## Fe at the Σ5 (210)[001] symmetric tilt grain boundary in fcc Cu, one solute atom per 0.86 nm²
r²SCAN results
remark: not checked against measurements
E(solute at its most stable site on either fracture surface) − E(solute on a substitutional site in bulk Cu): -0.12 eV